First-principles data

Calculations on MnOsPtGa (space group R3m) (+3% uniaxial strain along [0001]) with GGA-PBE yield a density of states N(E) averaged over approximately EF ± 0.4 eV of 0.609 states/eV per atom, a largest single-site spin moment (m_max) of 3.453 μ_B, an elastic strain energy of 10.25 meV per atom and a σ (uniaxial, tension positive) of 7.473 GPa.